Calculated properties

Task: estimate the vdW-DF2 result for BaV2PdO8 (space group P-3).
Answer: CBM effective mass 3.60 m0

Task: estimate the LDA+SOC result for MgMoSe4 (space group P2/c).
Answer: electronic density of states near the Fermi level (within about 0.4 eV) 0.465 states/eV per atom

Task: estimate the DFT (PBEsol) result for CsRbSn2O3 (space group R-3m) (at p = 1.5 GPa) (remark: doubtful).
Answer: mean high-frequency relative permittivity 5.336

Q: What does r2SCAN meta-GGA give for WRuIr2 (space group I-4m2) (lattice fixed to that of WRuNi2)?
A: The frequency of the lowest Γ-point optical mode (negative values denote imaginary frequencies) is 179.1 cm⁻¹.